Simulation summary

When CsScVBr6 [P312] is calculated with r2SCAN+U+rVV10, the site moments (V) is 2.58 μB.

We ran r2SCAN+rVV10 on Tl$_2$UPu$_2$S$_6$ [C2/m] and found that its site moments (U) is 1.93 μB and its site moments (Pu) is 4.72 μB.

When PbCoRuO$_6$ [P312] is calculated with r2SCAN+U, the site moments (Co) is 0.06 μB, the site moments (Ru) is 1.46 μB and the site moments (O) is 0.13 μB.

We ran r2SCAN on FeNi6Sb [P-6m2] and found that its site moments (Fe) is 3.29 μB.